Calculated properties

At the rev-vdW-DF2 level, SiMe3Cl adsorbed on bare Co(0001) (coverage 1.19 per nm², intact) (remark: at best metastable, as a reacted form is lower in r2SCAN+rVV10) shows a shortest bond from adsorbate Cl to surface Co of 2.53 Å.